aluminum nitride (AlN), B–Mg complex (B_Al–Mg_Al), charge 0, spin 1/2, about Cs symmetry, nucleus: Al with 4 N at 1.87 to 1.90 Å, 1.9 Å from the atom with the most spin; PBEsol on HSE06 geometries (remark: the isotropic part lacks core polarization); a_iso(²⁷Al) -21.7 MHz; ²⁷Al anisotropic hyperfine constant b (A∥ = a + 2b) 1.18 MHz